Computed values

Zn at the Σ3 (112)[1-10] symmetric tilt grain boundary (coherent twin) in bcc W, solute in place of W, solute density per area 8.13 nm⁻² by r2SCAN + Landauer transport (remark: this method missed its lab check on pure metals' clean boundaries; may not be converged) => solute-induced increase in specific grain boundary resistance 0.659 fΩ m², Sharvin-corrected specific resistance 1.65 fΩ m², mean electron reflection probability 58.1 %, G/A (Landauer) 0.3512 ×10¹⁵ S/m²
Sc at the Σ19 (116)[1-10] symmetric tilt grain boundary in bcc Mo, interstitial, 1.63 solute atoms per nm² by LAK + Landauer transport (remark: the same calculation in r2SCAN missed its lab check on pure metals' clean boundaries; may not be converged) => solute-induced increase in specific grain boundary resistance 0.058 fΩ m², Sharvin-corrected specific resistance 0.955 fΩ m², mean electron reflection probability 53.2 %, G/A (Landauer) 0.5571 ×10¹⁵ S/m²
Ru solutes at the symmetric Σ11 (332)[1-10] tilt boundary in fcc Cu, solute in place of Cu, solute density per area 0.83 nm⁻² by PBEsol + Landauer transport (remark: the same calculation in r2SCAN missed its lab check on pure metals' clean boundaries; may not be converged) => solute-induced increase in specific grain boundary resistance 0.106 fΩ m², Sharvin-corrected specific resistance 0.288 fΩ m², mean electron reflection probability 24.4 %, G/A (Landauer) 0.8480 ×10¹⁵ S/m²
Sn at the coherent twin boundary of a Σ3 (111)[1-10] symmetric tilt bicrystal of fcc Ir, solute in place of Ir, solute density per area 3.12 nm⁻² by PBEsol+SOC + Landauer transport (remark: the same calculation in r2SCAN missed its lab check on pure metals' clean boundaries; may not be converged) => solute-induced increase in specific grain boundary resistance 0.253 fΩ m², Sharvin-corrected specific resistance 0.390 fΩ m², mean electron reflection probability 41.4 %, G/A (Landauer) 1.061 ×10¹⁵ S/m²
Mg substituting for Ti at the (131) twin boundary in C54 TiSi2, 1.37 solute atoms per nm², with a the shortest axis and c the longest by PBEsol + Landauer transport (remark: the same calculation in r2SCAN missed its lab check on pure metals' clean boundaries; may not be converged) => solute-induced increase in specific grain boundary resistance 0.050 fΩ m², Sharvin-corrected specific resistance 1.97 fΩ m², mean electron reflection probability 55.1 %, G/A (Landauer) 0.2799 ×10¹⁵ S/m²
Sn_Ni defect at the Σ9 (221)[1-10] symmetric tilt GB in CsCl-type NiAl, segregant areal density 1.35 nm^-2 by LAK + Landauer transport (remark: the same calculation in r2SCAN missed its lab check on pure metals' clean boundaries; a lower structure may exist; may not be converged) => solute-induced increase in specific grain boundary resistance -0.010 fΩ m², Sharvin-corrected specific resistance 1.17 fΩ m², mean electron reflection probability 55.3 %, G/A (Landauer) 0.4736 ×10¹⁵ S/m²
Cl-doped (11-24)[1-100] symmetric tilt grain boundary in hcp Ru, solute in place of Ru, solute density per area 1.55 nm⁻² by LAK + Landauer transport (remark: the same calculation in r2SCAN missed its lab check on pure metals' clean boundaries; may not be converged) => solute-induced increase in specific grain boundary resistance 0.039 fΩ m², Sharvin-corrected specific resistance 0.788 fΩ m², mean electron reflection probability 58.2 %, G/A (Landauer) 0.7386 ×10¹⁵ S/m²
P substituting for Cu at the Σ5 (310)[001] symmetric tilt grain boundary in θ-CuAl2, segregant areal density 1.1 nm^-2 by r2SCAN + Landauer transport (remark: this method missed its lab check on pure metals' clean boundaries; may include another fault beside the boundary; may not be converged) => solute-induced increase in specific grain boundary resistance 0.127 fΩ m², Sharvin-corrected specific resistance 0.629 fΩ m², mean electron reflection probability 36.8 %, G/A (Landauer) 0.5851 ×10¹⁵ S/m²
Ti on the Al site at the Σ11 (113)[1-10] symmetric tilt GB in L1_2 Al3Sc, segregant areal density 0.9 nm^-2 by r2SCAN + Landauer transport (remark: this method missed its lab check on pure metals' clean boundaries; the functionals differ widely on the added resistance; what a magnetic solute adds depends strongly on the functional; the functionals differ on the solute's moment; may not be converged) => solute-induced increase in specific grain boundary resistance -0.12 fΩ m², Sharvin-corrected specific resistance 1.62 fΩ m², mean electron reflection probability 48.1 %, G/A (Landauer) 0.2970 ×10¹⁵ S/m²
twinned bicrystal of MnP-type NiSi with nitrogen in the interstices of its (011) twin boundary, segregant areal density 1.51 nm^-2 by PBEsol + Landauer transport (remark: the same calculation in r2SCAN missed its lab check on pure metals' clean boundaries; may not be converged) => solute-induced increase in specific grain boundary resistance 0.45 fΩ m², Sharvin-corrected specific resistance 2.23 fΩ m², mean electron reflection probability 55.9 %, G/A (Landauer) 0.2512 ×10¹⁵ S/m²
substitutional Ru on the Mo site at the (112)[1-10] symmetric tilt grain boundary of C11b MoSi2, segregant areal density 4.89 nm^-2 by PBEsol + Landauer transport (remark: the same calculation in r2SCAN missed its lab check on pure metals' clean boundaries; the functionals differ widely on the added resistance; may not be converged; sensitive to the cell, as the crystal has few channels) => solute-induced increase in specific grain boundary resistance 9.4 fΩ m², Sharvin-corrected specific resistance 23.1 fΩ m², mean electron reflection probability 77.0 %, G/A (Landauer) 0.03326 ×10¹⁵ S/m²
Cu substituting for Si at the Σ9 (221)[1-10] symmetric tilt grain boundary of fluorite CoSi2, segregant areal density 0.79 nm^-2 by r2SCAN + Landauer transport (remark: this method missed its lab check on pure metals' clean boundaries; may not be converged) => solute-induced increase in specific grain boundary resistance -0.060 fΩ m², Sharvin-corrected specific resistance 1.92 fΩ m², mean electron reflection probability 61.0 %, G/A (Landauer) 0.3169 ×10¹⁵ S/m²
Mo at the Σ = 9 (221)[1-10] symmetric tilt grain boundary in fcc Rh, solute in place of Rh, solute density per area 2.31 nm⁻² by LAK + Landauer transport (remark: the same calculation in r2SCAN missed its lab check on pure metals' clean boundaries; may not be converged) => solute-induced increase in specific grain boundary resistance 0.1 fΩ m², Sharvin-corrected specific resistance 0.497 fΩ m², mean electron reflection probability 53.1 %, G/A (Landauer) 1.068 ×10¹⁵ S/m²
H at the Σ5 (210)[001] symmetric tilt grain boundary in fcc Al, interstitial, 2.8 solute atoms per nm² by LAK + Landauer transport (remark: the same calculation in r2SCAN missed its lab check on pure metals' clean boundaries; may not be converged) => solute-induced increase in specific grain boundary resistance 0.053 fΩ m², Sharvin-corrected specific resistance 0.503 fΩ m², mean electron reflection probability 41.0 %, G/A (Landauer) 0.8162 ×10¹⁵ S/m²
Ni_Ru defect at the Σ9 (221)[1-10] symmetric tilt GB in CsCl-type RuAl, segregant areal density 1.25 nm^-2 by LAK + Landauer transport (remark: the same calculation in r2SCAN missed its lab check on pure metals' clean boundaries; the solute hardly binds there; the solute's site lies off the boundary plane; may not be converged) => solute-induced increase in specific grain boundary resistance 0.116 fΩ m², Sharvin-corrected specific resistance 1.02 fΩ m², mean electron reflection probability 58.3 %, G/A (Landauer) 0.5738 ×10¹⁵ S/m²